Calculated properties

[BEEF-vdW] Au2BiMg (P4/mmm), (110) face, film 12.1 angstroms in thickness (remark: doubtful: it includes the strain energy of another functional's geometry): surface energy γ = 0.57 J m-2
[HSEsol] RuZr4 (I4/m), (101) face, film 12.1 angstroms in thickness: calculated bandgap = 0.00 eV
[PET-OMAD-S (machine-learned potential)] BaAg4Sb2 (P42/mnm), (100) surface, 12.7 Å film: surface energy γ = 0.53 J m-2
[rVV10] C3Ge3Pb3Sn (R3m): volume = 21.1 Å³/atom